Calculated properties

According to DFT (r2SCAN), SrLaAu2P2 (space group P-3m1) has a DOS within ~0.2 eV of EF of 0.345 states/eV per atom.
According to DFT (LDA), HfNi2Si2 (space group I4/mmm) (at 20 GPa) has a DOS within ~0.2 eV of EF of 0.508 states/eV per atom.
According to hybrid DFT (HSE06), VB (space group I41/amd) has a DOS within ~0.2 eV of EF of 0.253 states/eV per atom.
At the optB86b-vdW level, BaMgCu (space group P4/nmm) shows a DOS within ~0.2 eV of EF of 0.761 states/eV per atom.
According to LAK, ScPtSn (space group P63mc) (remark: doubtful) has a DOS within ~0.2 eV of EF of 0.622 states/eV per atom.
According to DFT (LDA), Al2Cu (space group I41/amd) has a DOS within ~0.2 eV of EF of 0.332 states/eV per atom.
According to r2SCAN-L, ZrTiSi (space group P4/nmm) has a DOS within ~0.2 eV of EF of 0.870 states/eV per atom and a total-energy difference E − E_P-62m of 26.60 meV/atom.
According to DFT-PBEsol, CoGe2 (space group Fm-3m) (on the lattice of CoSi2) has a DOS within ~0.2 eV of EF of 0.388 states/eV per atom, an average vF of 7.055 10⁵ m/s and a largest atomic spin magnetic moment of 0.000 μB.
According to AM05, δ-AuSn has a DOS within ~0.2 eV of EF of 0.318 states/eV per atom, an average vF of 11.44 10⁵ m/s, a directionally averaged bare plasma frequency of 7.388 eV, an intraband plasma frequency ωp (E ∥ ab) of 7.607 eV, an unscreened plasma frequency along c of 6.930 eV and an orientationally averaged ρλ figure of merit of 10.89 10⁻¹⁶ Ω m².
According to r2SCAN+SOC, Hg2GeSnBi4 (space group I-4) has a DOS within ~0.2 eV of EF of 0.162 states/eV per atom.
At the DFT (LDA) level, RuRhAl2 (space group P4/mmm) shows a DOS within ~0.2 eV of EF of 0.442 states/eV per atom and an average vF of 5.462 10⁵ m/s.
At the hybrid DFT (HSE06) level, TiVCSi (space group P-3m1) shows a DOS within ~0.2 eV of EF of 0.309 states/eV per atom.
According to vdW-DF2, ZnGa3Si4 (space group Imm2) has a DOS within ~0.2 eV of EF of 0.383 states/eV per atom.
At the AM05 level, ZrVP (space group P-62m) (on the lattice of ZrMoP) shows a DOS within ~0.2 eV of EF of 1.034 states/eV per atom, a spin polarization near the Fermi level of -27.74 % and a largest atomic spin magnetic moment of 0.649 μB.
At the DFT (r2SCAN) level, ZrHfS3Te (space group P3m1) shows a DOS within ~0.2 eV of EF of 0.221 states/eV per atom.
According to hybrid DFT (HSE06), AlGa3N3Sb (space group Cm) has a DOS within ~0.2 eV of EF of 0.145 states/eV per atom.
According to AM05, Ta3MoN2 (space group P3m1) has a DOS within ~0.2 eV of EF of 0.482 states/eV per atom.
At the hybrid DFT (HSE06) level, Ta4CoP (space group I422) shows a DOS within ~0.2 eV of EF of 0.223 states/eV per atom.
According to DFT (LDA), TiMo2S5Se (space group P3m1) has a DOS within ~0.2 eV of EF of 0.209 states/eV per atom.
At the DFT (LDA) level, TaV2W2Mo (space group Amm2) shows a DOS within ~0.2 eV of EF of 0.850 states/eV per atom.
According to DFT-PBEsol, TiTaGe2 (space group Pmmm) has a DOS within ~0.2 eV of EF of 0.548 states/eV per atom, an average vF of 5.090 10⁵ m/s, a Hill-averaged shear modulus GH of 67.93 GPa, a Young's modulus (Voigt–Reuss–Hill average) of 177.4 GPa, a polycrystalline Poisson's ratio ν (Hill average) of 0.306 and a longitudinal sound speed in the polycrystalline material of 5.001 km/s.
At the DFT (LDA) level, YAgCuSi2 (space group I-4m2) shows a DOS within ~0.2 eV of EF of 0.207 states/eV per atom.
According to HSE12, hexagonal zirconium(II) oxide (space group P-62m) (+1.6% uniaxial strain along [1-100]) has a DOS within ~0.2 eV of EF of 0.016 states/eV per atom, an E_strained − E_unstrained of 3.271 meV/atom and an axial stress under uniaxial loading (tensile positive) of 5.147 GPa.
According to hybrid DFT (HSE06), Ba3Sr (space group Pmm2) has a DOS within ~0.2 eV of EF of 1.219 states/eV per atom and an average vF of 2.085 10⁵ m/s.
At the DFT-PBEsol level, YRuGa (space group P-62m) shows a DOS within ~0.2 eV of EF of 0.763 states/eV per atom, a Hill-averaged shear modulus GH of 45.23 GPa, a Young's modulus (Voigt–Reuss–Hill average) of 121.2 GPa, a c11 of 181.3 GPa, a c12 of 105.1 GPa and a c13 of 104.6 GPa.
At the optB86b-vdW level, Ag2HfZn3 (space group P4/mmm) (on the lattice of Mg2HfZn3) shows a DOS within ~0.2 eV of EF of 0.446 states/eV per atom.
According to optPBE-vdW, BaLaIr2Ge6 (space group Amm2) (on the lattice of BaSrIr2Ge6) has a DOS within ~0.2 eV of EF of 0.369 states/eV per atom.
At the DFT (LDA) level, damiaoite (PtIn2) (+1.2% biaxial strain in the (111) plane) shows a DOS within ~0.2 eV of EF of 0.371 states/eV per atom, an average vF of 11.52 10⁵ m/s, an E_strained − E_unstrained of 2.371 meV/atom and a half-trace of the in-plane stress tensor (compression negative) of 1.663 GPa.
According to BEEF-vdW, Zr2SSe2Te (space group P3m1) has a DOS within ~0.2 eV of EF of 0.198 states/eV per atom.
According to hybrid DFT (HSE06), AlSc4Zr (space group P4/mmm) has a DOS within ~0.2 eV of EF of 0.905 states/eV per atom.
At the DFT (r2SCAN) level, Sc3Co (space group P63/mmc) shows a DOS within ~0.2 eV of EF of 1.415 states/eV per atom.
According to hybrid DFT (HSE06), Nb5Ag (space group Cmmm) (-1.5% uniaxial strain along [100]) has a DOS within ~0.2 eV of EF of 0.768 states/eV per atom, an E_strained − E_unstrained of 0.921 meV/atom and an axial stress under uniaxial loading (tensile positive) of -0.565 GPa.